| formula | symmetry | method | result | experiment |
|---|---|---|---|---|
| tetragonal RaBaBi | I4/mmm | r²SCAN+rVV10 | formation energy -0.91 eV per atom | - |
| rhombohedral Na2Ge2AsP | R3m | DFT (PBE) | computed electronic band gap 0.30 eV | - |
| orthorhombic Y2RhB6 | Pmma | PBEsol, quasi-harmonic to first order | direction-averaged linear CTE at 300 K from PBEsol 7.1 ×10⁻⁶ K⁻¹; average linear thermal expansion coefficient from 300 to 1000 K calculated with PBEsol 8.9 ×10⁻⁶ K⁻¹; Grüneisen γ (PBEsol, 300 K) 1.52; thermal pressure coefficient αK_T at 300 K (PBEsol) 4.14 MPa/K | - |
| cubic potassium borohydride | F-43m | r²SCAN+rVV10 | formation energy -0.45 eV per atom | formation enthalpy -227 kJ/mol (cubic, 298 K) |
| LiSnAsTe | Pca21 | DFT (r2SCAN) | magnetic moment 0.00 μ_B/atom | - |
| Rb2CuTaS4 | Fddd | r²SCAN with independent particles and HSE06's gap, at long wavelengths | long-wavelength birefringence in the independent-particle approximation 0.192; long-wavelength refractive index (IPA) 2.10 | - |
| hexagonal CsHgBi | P-6m2 | r²SCAN+rVV10 | volumetric mass density 7.16 g/cm3; energy above the convex hull of competing phases -29 meV per atom; E_coh 1.76 eV per atom; electronic density of states at the Fermi level N(EF) 0.07 per eV per atom | - |
| tetragonal RbLiSe | P4/nmm | a fit to the RPA's screening (on r²SCAN's bands) | reciprocal screening length 1.16 Å⁻¹ | - |
| orthorhombic Sr3Ga2Si2 | Immm | DFT (PBEsol) | line resistivity at 8 nm linewidth and 300 K (square cross-section) 41.6 μΩ-cm | - |
| rhombohedral Cd3S2Br2 | R-3m | derived from a calculation of effective masses (r²SCAN on HSE06+D3's structure, without spin-orbit coupling) | r2SCAN-calculated average conduction-band effective mass parallel to the layers 0.28 m0 | - |
| wolframite-type scandium niobate | - | DFT (r2SCAN) | average volume per atom 11.6 Å³/atom | - |
| tetragonal RaMoO4 | I41/amd | DFT (r2SCAN) | average volume per atom 20.4 Å³/atom | - |
| SrGa2Ge2O8 | P21/c | DFT (r2SCAN) | electron density-of-states effective mass 0.41 m0; smallest principal value of the conduction-band effective mass tensor 0.41 m0; m*e along the heaviest axis 0.42 m0; CB to CB+1 separation ΔE at the CBM k-point 2.11 eV; m*_DOS,h 6.93 m0; minimum eigenvalue of the hole effective-mass tensor 4.50 m0 | - |
| rock-salt scandium phosphide | - | PBEsol, fully quasi-harmonic | PBEsol orientation-averaged coefficient of linear thermal expansion α at 300 K in the full quasiharmonic approximation 9.6 ×10⁻⁶ K⁻¹ | - |
| monoclinic Li3CuUO5 | Cm | DFT (r2SCAN) | volumetric mass density 6.54 g/cm3; energy above the convex hull of competing phases 71 meV per atom; E_coh 5.21 eV per atom | - |
| monoclinic Ca2InNbO6 | P21/c | DFT (r2SCAN) | magnetic moment 0.00 μ_B/atom | - |